First-principles data

Calculations on V_O + Cl near the interface of a-HfO2 on a-In2O3 (0.0 Å into the amorphous HfO2 from interface 1) with r2SCAN (remark: one site in one model; a lower structure may be missing; not checked against measurements) yield a defect passivation energy, Cl2 molecule reference, mid-gap Fermi level of amorphous In2O3 (negative = energy released) of -0.20 eV and a reaction energy of passivation by HCl with release of 1/2 H2, Fermi level at midgap of amorphous In2O3 (negative = exothermic) of 0.77 eV. Calculations on model 2 of the a-SiO2/a-InGaZnO4 interface with a nearby O vacancy and added Cl (1.3 Å into the amorphous InGaZnO4 from interface 2) with HISS (remark: one site in one model; a lower structure may be missing; not checked against measurements) yield a defect passivation energy, Cl2 molecule reference, mid-gap Fermi level of amorphous InGaZnO4 (negative = energy released) of -0.62 eV and a reaction energy of passivation by HCl with release of 1/2 H2, Fermi level at midgap of amorphous InGaZnO4 (negative = exothermic) of 0.40 eV. Calculations on V_O + Cl near the interface of a-Al2O3 on a-InGaZnO4 (2.0 Å into the amorphous Al2O3 from interface 1) with r2SCAN (remark: one site in one model; a lower structure may be missing; not checked against measurements) yield a defect passivation energy, Cl2 molecule reference, mid-gap Fermi level of amorphous InGaZnO4 (negative = energy released) of -1.29 eV and a reaction energy of passivation by HCl with release of 1/2 H2, Fermi level at midgap of amorphous InGaZnO4 (negative = exothermic) of -0.32 eV. Calculations on a Si dangling bond (backed by three Si, a centre of the Pb family) with added Cl near the interface of Si(001)/Si4O5N2 system (0.9 Å into the Si from interface 1) with HSE06 (remark: one site in one model; the site was built around H, so may be tight; a lower structure may be missing; not checked against measurements) yield a passivation energy relative to Cl2 molecules (negative if exothermic) with the Fermi level at Si midgap of -0.93 eV and a reaction energy ΔE of defect + HCl → passivated defect + 1/2 H2 (Fermi level at Si midgap, negative when exothermic) of 0.05 eV.